SevenNet-0 (machine-learned potential) run on Ba2 S6 Ti1 V1 (P-3m1, #164) finished: energy of formation = -1.54 eV per atom
optB88-vdW run on Bi2 Sr1 Zr1 (R-3m, #166) (remark: doubtful: it includes the strain energy of another functional's geometry) finished: energy of formation = -0.63 eV per atom